Calculated properties

Within hybrid DFT (HSE06), a sheet of SnZnSSe (+2% uniaxial strain in its plane, at right angles to a shortest lattice vector) is found to have a computed VBM–CBM gap of 0.76 eV. Within DFT-PBE, Ca2SbVO6 in I4/m is found to have a volume of 12.1 A^3/atom. Within GW (G0W0 from PBE), AlBN$_2$ in Pm is found to have a computed smallest direct gap of 4.407 eV. AlY$_2$N$_3$ in P-3m1 (at 8 GPa) was studied in WC, where its volume equals 11.9 A^3/atom. Re2HgGa in P4/mmm was studied in PET-OMat-S (machine-learned potential), where its Hill-averaged shear modulus G$_H$ equals 33.56 GPa, its polycrystalline Young's modulus (Hill) equals 79.55 GPa, its elastic stiffness constant C$_{11}$ equals 63.42 GPa, its elastic stiffness constant C$_{12}$ equals 15.10 GPa, its elastic stiffness constant C$_{13}$ equals 56.20 GPa and its elastic stiffness constant C$_{33}$ equals 104.7 GPa. TiZrPb$_2$O$_6$ in P4mm was studied in revTPSS (remark: doubtful: it includes the strain energy of another functional's geometry), where its formation energy from the elements equals -2.43 eV per atom. Within optB88-vdW, AgGaTe2 in R3m is found to have a density of states within about 0.2 eV of the Fermi energy of 0.620 states/eV per atom and a ⟨v$_F$⟩ of 5.698 10⁵ m/s. SnTiSe$_4$ in P3m1 (+1% isotropic strain within the (0001) plane) was studied in PBE+D3(BJ), where its volume equals 23.6 A^3/atom. A sheet of VMoSe4 was studied in MACE-MPA-0 (machine-learned potential), where its formation energy from the elements equals -0.70 eV per atom. ZnCdCa$_2$O$_4$ in P4/mmm was studied in optB88-vdW, where its formation energy from the elements equals -2.40 eV per atom. Within MACE-MPA-0 (machine-learned potential), SnHfSr$_2$O$_6$ in C2/m (+2% isotropic strain within the (001) plane) is found to have a volume of 14.1 A^3/atom. MoSSe in P-3m1 (uniaxially strained by +4.5% along [0001]) was studied in PET-OMAD-S+D3(BJ) (machine-learned potential), where its volume equals 18.1 A^3/atom. Au$_6$PdPt in P4/mmm was studied in MACE-MPA-0 (machine-learned potential), where its volume equals 17.4 A^3/atom. Within PBE+D3(BJ), AlGaAs$_2$ in P3m1 is found to have a volume of 23.0 A^3/atom. Within PBE+U, V$_2$NiBa$_3$O$_9$ in P6$_3$/mmc is found to have a volume of 13.3 A^3/atom. Pb$_2$SbBr in P3m1 was studied in DFT-PBE, where its elastic stiffness constant C$_{11}$ equals 35.42 GPa, its elastic stiffness constant C$_{12}$ equals 16.25 GPa, its elastic stiffness constant C$_{13}$ equals 15.46 GPa, its elastic stiffness constant C$_{33}$ equals 23.28 GPa and its elastic stiffness constant C$_{44}$ equals -2.26 GPa. SnHfO$_4$ in Cmmm (+3% isotropic strain within the (001) plane) was studied in DFT-PBEsol, where its static dielectric constant ε$_0$ equals 18.7. Within DFT-PBEsol, Mn$_4$CaO$_8$ in R-3m (+1% isotropic strain within the (0001) plane) is found to have a unit-cell edge length a of 5.666 angstrom, a unit cell dimension c of 16.53 angstrom, a volumetric mass density of 4.202 g/cm^3, a ⟨d$_{NN}$⟩ of 1.951 angstrom, a minimum first-shell distance around O of 1.902 angstrom and a longest O–X distance (X = first-shell neighbor) of 1.943 angstrom. Within DFT-PBE, CrAlCSi in R3m (at 6 GPa) is found to have a unit-cell edge length a of 2.884 angstrom, a volumetric mass density of 4.449 g/cm^3, a ⟨d$_{NN}$⟩ of 2.123 angstrom and an average of the 3 shortest interatomic distances from the Al site of 2.004 angstrom. Within DFT (LDA), Bi$_4$Pb$_7$Se$_{13}$ in C2/m (uniaxially strained by -0.5% along [100]) is found to have a hole conductivity effective mass (directional harmonic mean) of 0.923 m₀, an energy relative to the unstrained structure of 0.100 meV per atom and a tension-positive uniaxial stress of -0.230 GPa. Within DFT-PBEsol, ZrHf$_4$C$_5$ in R-3m is found to have a density of states within about 0.2 eV of the Fermi energy of 0.145 states/eV per atom. Within DFT-PBE, Zn$_2$Ni$_2$Ca$_3$Si$_4$ in P-3m1 is found to have a unit-cell edge length a of 4.024 angstrom and a unit cell dimension c of 15.46 angstrom. Within PET-OMAD-S (machine-learned potential), InGaAlSb3 in P3m1 (remark: without LO-TO splitting) is found to have an ω$_{max}$(Γ) of 309 cm^-1. Within TPSS, GaInNSb in R3m is found to have a density of states within about 0.2 eV of the Fermi energy of 0.204 states/eV per atom.